Calculated properties

BN (space group Fmm2)
functional: r2SCAN
remark: doubtful: it includes the strain energy of another functional's geometry
energy relative to the P63/mmc phase: -0.27 meV per atom

hcp elemental silver (space group P6<sub>3</sub>/mmc), initial structure: hcp
functional: GFN1-xTB (tight binding)
energy relative to the P63/mmc phase: 1.06 meV per atom

tetragonal strontium titanium oxide (space group I4/mcm)
functional: SevenNet-0 (machine-learned potential)
energy relative to the P63/mmc phase: -38.24 meV per atom

hexagonal-diamond germanium (space group P6<sub>3</sub>/mmc), initially hexagonal diamond
functional: r2SCAN
remark: doubtful: it includes the strain energy of another functional's geometry
energy relative to the P63/mmc phase: 6.96 meV per atom

copper monoselenide (CuSe) (space group P4/nmm)
functional: PET-OMat-S (machine-learned potential)
remark: doubtful: it includes the strain energy of another functional's geometry
energy relative to the P63/mmc phase: 34.10 meV per atom

indium monosulfide (InS) (space group P6<sub>3</sub>/mmc), wurtzite starting geometry
functional: LDA
remark: doubtful: it includes the strain energy of another functional's geometry
energy relative to the P63/mmc phase: 188.3 meV per atom